DFT results

Task: estimate the PET-OMat-S (machine-learned potential) result for Y3SiN (No. 221).
Answer: lowest optical phonon at the zone centre (negative if imaginary) 117.6 cm⁻¹

Q: What does MACE-MPA-0+D3(BJ) (machine-learned potential) give for xenon difluoride (No. 139)?
A: The lowest optical phonon at the zone centre (negative if imaginary) is 136.1 cm⁻¹.